an optimally tuned hybrid with spin-orbit coupling run on BaCuSF (space group No. 129), single point on the r2SCAN geometry finished: calculated energy band gap = 3.24 eV; vs expt.: band gap 3.2 eV (298 K, bulk sample, undoped)
B3LYP run on Tb₃Fe₅O₁₂ garnet (remark: 4f levels left out) finished: calculated energy band gap = 3.26 eV
LAK run on KCN (space group No. 59) finished: enthalpy of formation = -0.41 eV atom⁻¹; vs expt.: KCN (Fm-3m): formation enthalpy -113 kJ/mol (298 K)
BEEF-vdW run on α-Co (space group No. 194) finished: G_iso = 97.2 GPa, orientation-averaged Young's modulus = 251 GPa, ν (polycrystalline) = 0.289, elastic constant C11 = 334 GPa, elastic constant C12 = 160 GPa, elastic constant C13 = 104 GPa; vs expt.: shear modulus 75 GPa, Young's modulus 213 GPa, Poisson's ratio 0.31 (hexagonal), C11 307 GPa (hcp, 298 K), C12 165.1 GPa (hexagonal, single crystal, 298 K), C13 102.7 GPa
B3LYP run on gamma-InSe (remark: it relaxed far from the starting structure) finished: volume = 48.5 A^3/atom
HSE06+D3 run on B1 SrS (remark: without LO-TO splitting) finished: ω_max(Γ) = 199 1/cm; vs expt.: zone-centre TO phonon 194 cm⁻¹ (NaCl type)
r²SCAN run on zircon (ZrSiO₄) finished: static dielectric constant = 12.3; vs expt.: static permittivity 12 (zircon, ceramic, approximate value)
HSE06+D3 run on Heusler Pd2ZrAl (space group Fm-3m) finished: volume = 15.8 A^3/atom
rev-vdW-DF2 run on K₂Cd(CN)₄ (space group No. 227) finished: enthalpy of formation = -0.08 eV atom⁻¹
PBE0 run on Cs₂CO₃ (space group No. 14) finished: unit cell dimension a = 6.193 Å, unit-cell edge length b = 10.469 Å, lattice parameter c = 8.185 Å, β angle = 94.60 deg
r2SCAN+rVV10 run on CuSO₄ (space group No. 62) finished: energy of cohesion = 4.37 eV atom⁻¹; vs expt.: cohesive energy 2385.2 kJ/mol, or 4.1201 eV per atom (298 K)
r2SCAN+D3 run on cubic CaZrO₃ (space group No. 221) finished: enthalpy of formation = -3.43 eV atom⁻¹; vs expt.: CaZrO3 (perovskite, Pnma): formation enthalpy -1766.9 kJ/mol (298.15 K)